First-principles data

[r2SCAN+rVV10] K2PuSnS4 (P2/m): principal EFG component Vzz at the Sn site = 0.95 ×10²¹ V/m², electric field gradient asymmetry η at the tin nucleus = 0.94
[DFT (r2SCAN)] rhombohedral ZnYPO (R-3m): mean Bader effective charge QB of Y = 2.13 e, mean Bader effective charge QB of Zn = 0.65 e, mean Bader effective charge QB of P = -1.33 e, mean Bader effective charge QB of O = -1.45 e